First-principles data

| compound | space group | functional | bulk elastic modulus [GPa] |
|---|---|---|---|
| Sn₃Zr₃N₈ | Imm2, orthorhombic | PET-MAD-S 1.6 (machine-learned potential) | 200 |